DFT results

r2SCAN meta-GGA gives Bi$_6$O$_{14}$TeTi$_3$ (space group Pnc2) a net magnetic moment μ of 0.00 μB per atom. DFT (PBEsol) gives Cu3TeSe2 (space group Imm2) a net magnetic moment μ of 0.00 μB per atom. r2SCAN+rVV10 predicts that ZnBe2Se3 (space group P3m1) has a net magnetic moment μ of 0.00 μB per atom. r2SCAN+rVV10 gives TlI3 (space group P-3c1) a net magnetic moment μ of 0.00 μB per atom.